Computed values

| Crystal | System | Theory | Remark | d_min(N–Mo), adsorbate N to surface Mo [Å] | C-N bond length of the adsorbed species [Å] | d_N–N of the adsorbed species [Å] |
|---|---|---|---|---|---|---|
| (CH3)2NNH2 on O-precovered Mo(110) (10.7 O/nm²) | A = 1.12 nm² | rev-vdW-DF2 | the layer rearranges into a higher form than its reference, and a lower one may exist; the layer has a lower arrangement that the search missed | 2.30 | 1.49 | 1.48 |